Simulation summary

With r2SCAN+rVV10, we obtain for Mg2HgTe3 in Imm2, no. 44 (temperature: 300) a lattice thermal conductivity along the c axis at 300 K (BTE, r2SCAN) of 1.50 W/(m K).

Calculations on MgZn2O3 in Cmc21, no. 36 (temperature: 300) with DFT (r2SCAN) yield a lattice thermal conductivity along the c axis at 300 K (BTE, r2SCAN) of 30.10 W/(m K).

Calculations on CuBe2GaTe4 in I-4, no. 82 (temperature: 300) with DFT (r2SCAN) yield a lattice thermal conductivity along the c axis at 300 K (BTE, r2SCAN) of 16.95 W/(m K).

With DFT (r2SCAN), we obtain for CdAlSbTe in Pmm2, no. 25 (temperature: 300, grain: 20) a lattice thermal conductivity along the c axis at 300 K (BTE, r2SCAN) of 4.85 W/(m K).

Calculations on Cu2HgGeTeS3 in Cm, no. 8 (temperature: 300) with DFT (r2SCAN) yield a lattice thermal conductivity along the c axis at 300 K (BTE, r2SCAN) of 1.11 W/(m K).

With DFT (r2SCAN), we obtain for ZrSnO4 in P2/c, no. 13 (temperature: 300) a lattice thermal conductivity along the c axis at 300 K (BTE, r2SCAN) of 13.26 W/(m K).

With DFT (r2SCAN), we obtain for Hf3SnO8 in P1, no. 1 (temperature: 300) a lattice thermal conductivity along the c axis at 300 K (BTE, r2SCAN) of 6.10 W/(m K).

Calculations on La3BiO6 in I213 (temperature: 300) with DFT (r2SCAN) yield a lattice thermal conductivity along the c axis at 300 K (BTE, r2SCAN) of 1.71 W/(m K).

Calculations on stannite Cu2HgGeS4 in I-42m with DFT (r2SCAN) yield a lattice thermal conductivity along the c axis at 300 K (BTE, r2SCAN) of 1.18 W/(m K).

Calculations on CsCuZrS3 in Cmcm (temperature: 300) with r2SCAN+rVV10 yield a lattice thermal conductivity along the c axis at 300 K (BTE, r2SCAN) of 3.42 W/(m K).

Calculations on MgTi2O5 in C2/c (temperature: 300) with DFT (r2SCAN) yield a lattice thermal conductivity along the c axis at 300 K (BTE, r2SCAN) of 7.95 W/(m K).

With DFT (r2SCAN), we obtain for LaYO2(O2) in P21/m (temperature: 300) a lattice thermal conductivity along the c axis at 300 K (BTE, r2SCAN) of 5.26 W/(m K).

With r2SCAN+rVV10, we obtain for Ga4SnSb2Te in I-4 (temperature: 300) a lattice thermal conductivity along the c axis at 300 K (BTE, r2SCAN) of 12.31 W/(m K).

With DFT (r2SCAN), we obtain for trigonal Y2O2S (temperature: 300) a lattice thermal conductivity along the c axis at 300 K (BTE, r2SCAN) of 12.54 W/(m K).

Calculations on Cs3NaS2 in P21/m, no. 11 (temperature: 300) with r2SCAN+rVV10 yield a lattice thermal conductivity along the c axis at 300 K (BTE, r2SCAN) of 0.68 W/(m K).

With DFT (r2SCAN), we obtain for GaAl2N3 in Cmc21 (temperature: 300) a lattice thermal conductivity along the c axis at 300 K (BTE, r2SCAN) of 116.68 W/(m K).

With DFT (r2SCAN), we obtain for Rb2PtO2 in Immm, no. 71 (temperature: 300) a lattice thermal conductivity along the c axis at 300 K (BTE, r2SCAN) of 1.43 W/(m K).

Calculations on Ag2MgSiTe4 in I-4, no. 82 (temperature: 300) with r2SCAN+rVV10 yield a lattice thermal conductivity along the c axis at 300 K (BTE, r2SCAN) of 0.77 W/(m K).

With r2SCAN+rVV10, we obtain for AgMg2InSe4 in Pmn21, no. 31 (temperature: 300) a lattice thermal conductivity along the c axis at 300 K (BTE, r2SCAN) of 1.94 W/(m K).

With DFT (r2SCAN), we obtain for MgZn4Te5 in I-4 (temperature: 300) a lattice thermal conductivity along the c axis at 300 K (BTE, r2SCAN) of 13.41 W/(m K).

With r2SCAN+rVV10, we obtain for Cd4Te2SeS in I-4, no. 82 (temperature: 300) a lattice thermal conductivity along the c axis at 300 K (BTE, r2SCAN) of 3.70 W/(m K).

Calculations on Ba4Nb2O9 in P321, no. 150 (temperature: 300) with DFT (r2SCAN) yield a lattice thermal conductivity along the c axis at 300 K (BTE, r2SCAN) of 1.58 W/(m K) and a relative increase in r²SCAN κ_lat at T = 300 K on removing phonon-isotope scattering of 0.74 %.

With r2SCAN+rVV10, we obtain for CuGa3As2Te2 in C2, no. 5 (temperature: 300) a lattice thermal conductivity along the c axis at 300 K (BTE, r2SCAN) of 12.72 W/(m K).

With DFT (r2SCAN), we obtain for SrAl2As2O7 in R-3c, no. 167 (temperature: 300) a lattice thermal conductivity along the c axis at 300 K (BTE, r2SCAN) of 2.48 W/(m K).

With DFT (r2SCAN), we obtain for Zn2Al2S5 in C2 (temperature: 300) a lattice thermal conductivity along the c axis at 300 K (BTE, r2SCAN) of 9.29 W/(m K).

With DFT (r2SCAN), we obtain for Cu4TiSe4 in P-43m, no. 215 (temperature: 300) a lattice thermal conductivity along the c axis at 300 K (BTE, r2SCAN) of 3.37 W/(m K).

With DFT (r2SCAN), we obtain for Cu2CdSiTe2S2 in Fmm2 (temperature: 300) a lattice thermal conductivity along the c axis at 300 K (BTE, r2SCAN) of 1.87 W/(m K).

With DFT (r2SCAN), we obtain for SrCuScTe3 in Pnma (temperature: 300) a lattice thermal conductivity along the c axis at 300 K (BTE, r2SCAN) of 0.85 W/(m K).

With DFT (r2SCAN), we obtain for CdGaPS in Pca21 (temperature: 300) a lattice thermal conductivity along the c axis at 300 K (BTE, r2SCAN) of 12.10 W/(m K).

With DFT (r2SCAN), we obtain for MgSiAsP in Cc (temperature: 300) a lattice thermal conductivity along the c axis at 300 K (BTE, r2SCAN) of 17.94 W/(m K).

Calculations on Mg3ZnS4 in Pmn21, no. 31 (temperature: 300) with r2SCAN+rVV10 yield a lattice thermal conductivity along the c axis at 300 K (BTE, r2SCAN) of 14.31 W/(m K).

With r2SCAN+rVV10, we obtain for AgZn2InTe4 in I-42m, no. 121 (temperature: 300, grain: 20) a lattice thermal conductivity along the c axis at 300 K (BTE, r2SCAN) of 3.34 W/(m K).